| compound | system | functional | remark | result |
|---|---|---|---|---|
| amorphous Si$_2$N$_2$O with surface concentrations [NH$_2$] = 1.7 nm⁻², [OH] = 3.4 nm⁻² and [NH] = 3.4 nm⁻² | etch step (*N)(*O)2Si(NH2) + HF(g) → (*O)2SiF(NH2) + *NH (HF breaking the Si-N back bond), at the Si that starts bonded to O at 1.63, O at 1.64, N at 1.71 and N at 1.72 Å, whose 1.72 Å bond breaks, 1.18 nm² cell | r²SCAN+rVV10 | one patch of a glass that a learned potential made; one site of one small amorphous model; the surface is metastable, as it has a lower form | Si-F distance at the transition state (a bond that the reaction forms) 2.10 Å; N-H distance at the transition state (a bond that the reaction forms) 1.28 Å; fluorine–hydrogen separation in the transition state for the bond that breaks 1.18 angstrom; silicon–nitrogen separation in the transition state for the bond that breaks 1.83 angstrom; lower limit for the imaginary reaction-coordinate frequency of the activated complex 858 cm⁻¹ |
| 4H-SiC(0001), with one H on each top Si atom | etch step (*C)3Si• + CH2F2(g) → (*C)3SiF + CH2F(g) (the dangling bond taking F from CH2F2), 0.98 nm² cell | r²SCAN+rVV10 | on the hexagonally stacked one of this polytype's two terraces | Si-F distance at the transition state (a bond that the reaction forms) 2.11 Å; fluorine–carbon separation in the transition state for the bond that breaks 1.64 angstrom; lower limit for the imaginary reaction-coordinate frequency of the activated complex 696 cm⁻¹ |